Calculated properties

HSE06 run on MgHg2Zn2Te5 (space group R3m), R3m order with 29% unlike pairs (remark: doubtful: it includes the strain energy of another functional's geometry) finished: energy relative to the R3m ordering with 43% unlike pairs = -0.011 meV atom⁻¹